Sr2TiO4 (001) grown on Ga2AsP (001) [zincblende (100)] by r2SCAN+rVV10 → work of separation 1.23 J/m², shortest distance across 1.89 Å, interface dipole -3.11 eV
NbIr (110) grown on Sr2TiO4 (001) by r2SCAN+rVV10 (remark: this method failed a lab check: work of separation) → work of separation 2.71 J/m²